Q: What does r2SCAN meta-GGA give for ScPt2Ga in I4/mmm?
A: The density of states within about 0.2 eV of the Fermi level is 0.266 states/eV per atom, the mean Fermi velocity is 3.461 10⁵ m/s, the Drude plasma energy (mean over directions) is 2.426 eV, the Drude plasma energy (in the basal plane) is 2.124 eV, the Drude plasma energy (along c) is 2.938 eV and the resistivity times mean free path, ρλ (mean over directions) is 45.83 10⁻¹⁶ Ω m².

Q: What does r2SCAN meta-GGA give for AgCu2Ir in Pmm2?
A: The density of states within about 0.2 eV of the Fermi level is 0.733 states/eV per atom, the mean Fermi velocity is 3.604 10⁵ m/s, the Drude plasma energy (mean over directions) is 5.401 eV and the resistivity times mean free path, ρλ (mean over directions) is 8.763 10⁻¹⁶ Ω m².

Q: What does HSE12+SOC give for ScPt7 in Fm-3m?
A: The density of states within about 0.2 eV of the Fermi level is 0.612 states/eV per atom.

Q: What does optB88-vdW give for CuV in P21/m?
A: The density of states within about 0.2 eV of the Fermi level is 0.911 states/eV per atom.

Q: What does r2SCAN meta-GGA give for CTi6Zn2 in P4/mmm?
A: The density of states within about 0.2 eV of the Fermi level is 0.792 states/eV per atom.

Task: estimate the mBEEF result for AlCW2 in P63/mmc (-0.75% biaxial strain in the (10-10) plane).
Answer: density of states within about 0.2 eV of the Fermi level 0.556 states/eV per atom, energy relative to the unstrained cell 1.912 meV/atom and mean in-plane stress, positive in tension -3.350 GPa

Q: What does AM05 give for IrRhRuW in Pmmm (on the lattice of WRuIrCo)?
A: The density of states within about 0.2 eV of the Fermi level is 0.445 states/eV per atom and the mean Fermi velocity is 5.960 10⁵ m/s.

Q: What does HSE06 hybrid DFT give for Ag5Cu3 in P4/mmm?
A: The density of states within about 0.2 eV of the Fermi level is 0.224 states/eV per atom.

Task: estimate the LDA+SOC result for dimolybdenum carbide in Pnnm (on the lattice of Nb2C).
Answer: density of states within about 0.2 eV of the Fermi level 0.658 states/eV per atom

Task: estimate the HSE06 hybrid DFT result for AgAuScY in F-43m.
Answer: density of states within about 0.2 eV of the Fermi level 0.482 states/eV per atom and mean Fermi velocity 6.157 10⁵ m/s

Task: estimate the DFT (PBEsol) result for GeNi2SiV2 in P4mm.
Answer: density of states within about 0.2 eV of the Fermi level 0.978 states/eV per atom, shear modulus (Hill average) 76.03 GPa, Young's modulus (Hill average) 202.4 GPa, elastic constant C11 257.7 GPa, elastic constant C12 177.3 GPa and elastic constant C13 153.6 GPa

Q: What does DFT (PBEsol) give for Al3NiRu2 in P-3m1 (at 7.5 GPa)?
A: The density of states within about 0.2 eV of the Fermi level is 0.223 states/eV per atom.